{"compound": "titanium silicide (TiSi₂)", "space_group": "Cmcm", "system": "randomly distributed O interstitials, 6.1 per 100 lattice sites, begun on the site that a later DFT search found", "method": "r2SCAN on PBEsol geometries", "rough share of the projected density of states at the Fermi level (on Ti) [%]": 81, "rough share of the projected density of states at the Fermi level (on Si) [%]": 17, "rough share of the projected density of states at the Fermi level (on O) [%]": 2}